Computed values

crystal	system	method	remark	result
zinc-blende GaP	Zn at an interstitial site, charge +2, no free-carrier scattering, 1e20 defects/cm³	r2SCAN + T-matrix and Boltzmann transport	this method missed its lab check on dopants that give free carriers; the defect's scattering is probably a little low	lattice thermal conductivity κL at 300 K with the defect modeled as a massless force-constant perturbation 58.6 W/mK
bare (0001) surface of α-Al₂O₃	Hf atom (in Cl2Hf; bonded to 2 Cl, and to 4 O of the surface) of the adsorbed product of the step HfCl3* → HfCl2* + Cl* (earlier: HfCl4 dissociates at its bond to Cl), coverage 0.73 per nm²	HSE06 ΔSCF on r2SCAN+rVV10 geometries	its lab check passed, but had no case like this; its calibration, in a metal, may not carry over; the product may have lower forms; less sure for a transition metal in a compound	Hf 4f7/2 core-electron binding energy (CEBE) from the adsorbate-free substrate's vacuum level on a scale anchored to one measured line 22.54 eV
Cl⁺ fragment ion production via e⁻ + WClBr₃ → WBr₃ + Cl⁺ + 2e⁻ in the gas phase	-	PBE0-D3(BJ)//ωB97X-D3(BJ)	not checked against measurements	thermochemical reaction threshold ΔE(0 K) 16.88 eV
gas-phase dissociation Si(OEt)3⁻ → Si(OEt)2 + OEt⁻	-	ωB97M-V//ωB97X-D3(BJ)	not checked against measurements	dissociation energy at 0 K 2.64 eV
reaction Sc(CH3NC(CH3)NCH2)Cp2* → ScCp2* + CH3NC(CH3)NCH2* on Al/Sc-terminated Al3Sc(111)	-	rev-vdW-DF2	this method missed its lab check; the barrier may be far too high, as the path may not begin at the reactant's lowest pose	activation barrier relative to the adsorbed reactant 0.44 eV
a single Mo adatom on two layers of pseudomorphic Ir on Ru(0001)	-	RPBE	the same calculation in r2SCAN+rVV10 missed its lab check on metal adatoms; the added element's arrangement is assumed	atomic adsorption energy with respect to the isolated atom (negative means binding) -5.072 eV
amorphous SiO2 with 1.4 free OH per nm²	one impact of a neutral 25 eV Ar atom, incident along the normal, aimed at a point 0.1 Å from the middle of the widest gap between the top atoms, on a line that passes 0.78 Å from O 3.4 Å below the top and 1.48 Å from Si 3.7 Å below the top, slab at 0 K	r2SCAN molecular dynamics	the total energy wasn't well conserved; one trajectory, not a mean; a learned potential made the glass	final kinetic energy of the remaining atoms after 322 fs 7.43 eV; final potential energy gain after 322 fs 7.62 eV; cumulative energy removed by heat-bath damping at the end of the run (t = 322 fs) 6.68 eV
amorphous InGaZnO4 (cooled at 270 K/ps)	O atom (bonded to 2 Ga and 1 Zn; 1.97 Å from the defect) at interstitial H (charge -1; as a hydroxyl; nearest metals Zn at 2.4 Å, Ga at 2.4 Å, Ga at 2.5 Å, In at 2.7 Å and Zn at 2.7 Å)	HSE06 on r2SCAN geometries	such values missed their lab check; a learned potential made the glass; the structure isn't a minimum in HSE06; it may ionize in a larger cell; metals trap two of the electrons, and in HSE06 such forms are almost never as stable as charge +1	NQCC C_Q for ¹⁷O 4.99 MHz